Calculated properties

Zn$_2$CaSe$_3$ (space group P3m1) by DFT (r2SCAN) -> conduction-band effective mass 0.16 m_0